PtNiSi2 (Pmn2_1), +2.25% shear strain between [010] and [100] by SevenNet-0 (machine-learned potential) => E_strained − E_unstrained 1.019 meV atom⁻¹, shear stress component 1.050 GPa
K2NiF4-type Ba2ZrO4 by vdW-DF => calculated E_gap 3.10 eV
Li8HfO6 (R-3) by GGA-PBEsol => calculated E_gap 5.42 eV
SnReS3Se (P3m1), at 1.5 GPa by rVV10 => density of states at the Fermi level 0.403 states/eV per atom, spin polarisation in the vicinity of the Fermi level 78.79 %, highest spin moment of any atom 0.822 Bohr magnetons
ZnIn2Se4 (Fd-3m) by PBE+D4 => total energy with respect to the I-4 structure 39.74 meV atom⁻¹
SnTi2O6 (C2) by SevenNet-l3i5+D3(BJ) (machine-learned potential) => ΔHf -2.40 eV atom⁻¹
Sc3Al2N5 (Immm), +0.5% biaxial strain in the (001) plane by GGA-PBEsol => average volume per atom 10.2 A^3/atom
NaInI2O6 (Pc), +0.75% biaxial strain in the (001) plane by HSE06@PBE => calculated smallest valence-to-conduction band gap at the same k-point 1.976 eV
LiNaTa2O6 (R3) by GGA-PBEsol (remark: doubtful) => electron band mass 0.85 m0
MgZnNF (P-6m2) by GGA-PBEsol => cell length a 3.510 Å, lattice parameter c 4.460 Å, crystal density 4.282 g/cc, mean distance to the closest neighbouring atom 2.027 Å
TaNbCN (P-6) by r²SCAN => electronic density of states near the Fermi level (within about 0.4 eV) 0.371 states/eV per atom
In2AlN3 (Cmc2_1), +2.25% biaxial strain in the (100) plane by GGA-PBEsol => harmonic mean of the directional hole effective masses 0.191 m0, E_strained − E_unstrained 12.03 meV atom⁻¹, average in-plane stress (tensile positive) 6.467 GPa